DFT results

| Crystal | Space group | Case | Method | Remark | Highest optical phonon frequency at Γ [cm^-1] |
|---|---|---|---|---|---|
| trigonal SrCo$_{2}$P$_{2}$ | P3$_{2}$21 | - | SevenNet-l3i5 (machine-learned potential) | without LO-TO splitting | 387 |
| trigonal Ga$_{5}$AlP$_{4}$As$_{2}$ | P3m1 | uniaxially strained by -1% along [11-20] | HSE06 | without LO-TO splitting | 480 |
| trigonal TeP$_{2}$O$_{6}$F$_{2}$ | P-3 | biaxial ε$_{∥}$ = -0.5%, (0001) plane | r2SCAN+D3(BJ) | without LO-TO splitting | 1070 |
| monoclinic Ni$_{4}$InSb | C2/m | - | r²SCAN | without LO-TO splitting | 223 |